## ZnGeCl6, sheet
PBEsol results
computed VBM–CBM gap: 2.66 eV

## NaLiNb₂O₆ (sodium lithium niobium oxide) [R3, no. 146], -1% (112̄0) biaxial strain
PBEsol results
volume: 11.2 Å^3/atom